{"formula": "Ti6RhPd", "sg": "Pm-3, no. 200", "xc": "MACE-MPA-0 (machine-learned potential)", "vL (polycrystal) [km s⁻¹]": 5.407, "S-wave velocity of the polycrystalline material [km s⁻¹]": 2.307, "ΘD (elastic) [K]": 309.2}
{"formula": "Pb2VMo2Se10", "sg": "P-3m1, no. 164", "xc": "HSE06", "computed E_gap [eV]": 0.00}
{"formula": "LaYBi2", "sg": "P4/mmm, no. 123", "xc": "HSE06", "electronic density of states near the Fermi level (within about 0.2 eV) [states/eV per atom]": 0.081}
{"formula": "CuS2C2O6H6", "sg": "P-1, no. 2", "xc": "rev-vdW-DF2", "remark": "doubtful", "direction-averaged hole mass mh (harmonic mean) [m_0]": 2.657}